ZrHTeBr (space group R3m) by r²SCAN+rVV10 -> hole mass (in the ab plane) 0.60 m_e, hole mass (along c) 1.6 m_e
Hf₄TlInC₂ (space group P6̄m2) by r2SCAN meta-GGA -> energy of formation -0.77 eV per atom
Nb6AuAl (space group Pm-3) by r2SCAN meta-GGA -> site moments (Nb) 0.18 μB, site moments (Au) 0.08 μB
YAgGa₂Al₂ (space group P3̄m1) by r2SCAN meta-GGA -> states at the Fermi level 0.17 per eV per atom